DD-PBE0 on HSE06 geometries gives Al on Si's site next to In on Si's site in diamond cubic Si (Fd-3m) (charge -1, spin 1/2, about C3v symmetry, nucleus: Si with 4 Si at 2.35 to 2.36 Å, 7.92 Å from the atom with the most spin, mean of 3 alike) a Voronoi spin population of the atom of 0.013 electrons.